reaction Mo(N(CH3)2)4* → Mo(N(CH3)2)3* + N(CH3)2* on Mo(321) | optB88-vdW//rev-vdW-DF2 (remark: the same calculation in rev-vdW-DF2 missed its lab check; no saddle, as the path falls straight to the products) | energy of the proposed path's top above the adsorbed reactant 0.10 eV | energy of the proposed path's top relative to the gas-phase reactant -4.16 eV
HCl(a) → Cl(a) + H(a) dissociation step on the Rh(111) facet | RPBE//rev-vdW-DF2 (remark: no saddle was found on the path; the reactant is unbound in this method, so this means little) | energy of the proposed path's top above the adsorbed reactant 0.00 eV
surface dissociation step Al(C2H5)Cl* + * → Al(C2H5)* + Cl* on Al/Ni-terminated NiAl(110) | r2SCAN+rVV10//rev-vdW-DF2 (remark: the same calculation in rev-vdW-DF2 missed its lab check; no saddle was found on the path) | energy of the proposed path's top above the adsorbed reactant 0.39 eV
dissociation step *CHCCCHCC → *CCCHCC + *CH on the (10-11) facet of Ru | RPBE//rev-vdW-DF2 (remark: no saddle, as the path falls straight to the products) | energy of the proposed path's top above the adsorbed reactant 1.07 eV
reaction cyclo[CH(SiI2)CHCHCHCH]* → cyclo[CH(SiI)CHCHCHCH]* + I* on Si-terminated hexagonal MoSi2(10-11) | r2SCAN+rVV10//rev-vdW-DF2 (remark: the same calculation in rev-vdW-DF2 missed its lab check; the surface itself rearranges; no saddle, as the path falls straight to the products) | energy of the proposed path's top above the adsorbed reactant 0.46 eV
the reaction AlH(CH3)Cl* → AlHCl* + CH3* on Al/Co-terminated CoAl(110) | r2SCAN+rVV10//rev-vdW-DF2 (remark: the same calculation in rev-vdW-DF2 missed its lab check; no saddle, as the path falls straight to the products; the slab's lower magnetic state isn't used) | energy of the proposed path's top above the adsorbed reactant 0.10 eV | energy of the proposed path's top relative to the gas-phase reactant -2.94 eV
CH3C(CH)N* → CH3C(C)N* + H* on the Al-terminated Al3Ta(110) surface | r2SCAN+rVV10//rev-vdW-DF2 (remark: the same calculation in rev-vdW-DF2 missed its lab check; no saddle, as the path falls straight to the products) | energy of the proposed path's top above the adsorbed reactant 1.47 eV
reaction Ti(CH3CH(CH3)O)3* → Ti(CH3CH(CH3)O)2* + CH3CH(CH3)O* on Si-terminated C54-TiSi2(111) | optB88-vdW//rev-vdW-DF2 (remark: the same calculation in rev-vdW-DF2 missed its lab check; no saddle was found on the path) | energy of the proposed path's top above the adsorbed reactant 0.90 eV